First-principles data

According to r2SCAN-D4/SMD//B3LYP-D4, the aqueous reaction of water with the SiO₂ model cluster Si(OH)₂F-OSi(OH)₃ that breaks the Si–O bond (+6 explicit H2O, pure H2O, associative) (remark: this method missed its lab check) has a free energy of the product complex with respect to the isolated reactants at 25 °C of 2.1 kJ mol⁻¹. At the r²SCAN level, SiC (silicon carbide) [F4̄3m, cubic] (under equibiaxial tensile strain in the (111) plane, relaxed along the normal) shows an interatomic distance of the most elongated Si-C neighbor pair at 0% applied biaxial strain of 1.886 Å, an interatomic distance of the most elongated Si-C neighbor pair at 0.8% applied biaxial strain of 1.898 Å, an interatomic distance of the most elongated Si-C neighbor pair at 2% applied biaxial strain of 1.915 Å, an interatomic distance of the most elongated Si-C neighbor pair at 4% applied biaxial strain of 1.946 Å, an interatomic distance of the most elongated Si-C neighbor pair at 6% applied biaxial strain of 1.978 Å and an interatomic distance of the most elongated Si-C neighbor pair at 8% applied biaxial strain of 2.011 Å. According to r2SCAN-D4//ωB97X-D3(BJ), gaseous Cu(Me-amd)2 (name: bis(N,N'-dimethylacetamidinato)copper) (remark: not checked against measurements) has an IP_vert of 6.35 eV and a VDE (rearranged anion) of 2.37 eV. According to transition-state theory on RPBE with r2SCAN+rVV10's prefactor, Al adatom (single) on Al(111), top layer Al_3Mg in composition (remark: not checked against measurements; the added element's arrangement is assumed; the prefactor is assumed, and may be tenfold off) has a rate constant k_ex(25 °C) per path for exchange with a surface atom of 140 s⁻¹, a rate constant k_ex(100 °C) per path for exchange with a surface atom of 21000 s⁻¹, a rate constant k_ex(250 °C) per path for exchange with a surface atom of 6.4e+06 s⁻¹ and a rate constant k_ex(400 °C) per path for exchange with a surface atom of 1.5e+08 s⁻¹. According to optB86b-vdW on r2SCAN geometries, Rh solute in NbSi₂ (niobium disilicide) [P6₂22, hexagonal] (rich limits from the elemental reference phases or the onset of spontaneous vacancy formation, neglecting secondary compound phases) (remark: not checked against measurements) has a Q_int (equilibrium, Nb-rich, from the most stable site) of 3.30 eV and a Q_int (equilibrium, Si-rich, from the most stable site) of 4.22 eV. According to HSE06 on r2SCAN+rVV10 geometries, a bilayer of GaSe-type Ga2SeTe (Te-Ga-Ga-Se from the bottom) on SnSe2 in AbC AbbA stacking (sites lettered from the bottom, anions in capitals, strained to a common lattice) (remark: not checked against measurements) has a calculated energy band gap of 0.37 eV. At the HSE06 on r2SCAN+rVV10 geometries level, the 180° ferroelectric domain wall parallel to (010) in the polar orthorhombic (Pca2_1) phase of Hf₀.₅Zr₀.₅O₂ (with the tetragonal pattern kept and the polar layers shifted by half a cell, cations ordered in planes that alternate along a) (remark: not checked against measurements) shows a calculated energy band gap (of a single domain, on the supercell's k-mesh) of 5.74 eV, a calculated energy band gap (with the walls, on the supercell's k-mesh) of 5.70 eV, a VBM position relative to the single-domain VBM of 0.06 eV and a ΔE_c relative to a single domain of 0.01 eV. At the PBEsol on HSE06 geometries level, P on Si's site with added H (charge 0; 3.2 Å into the Si from the interface; nearest its centre are H at 1.1 Å, P at 1.1 Å and Si at 2.4 Å) in a stack of SiO₂/Si(001) stack (remark: atoms' shifts narrowly missed their lab check; one small model of the interface) shows a defect-induced Si 2p BE shift in the initial-state approximation (one atom, 4.1 Å from the defect center) of 0.01 eV, a defect-induced Si 2p BE shift in the initial-state approximation (one atom, 4.2 Å from the defect center) of 0.04 eV, an initial-state ΔBE(Si 2p) due to the defect (avg. of 2 atoms, 4.5 Å from defect center) of -0.04 eV and a defect-induced Si 2p BE shift in the initial-state approximation (one atom, 4.8 Å from the defect center) of -0.15 eV.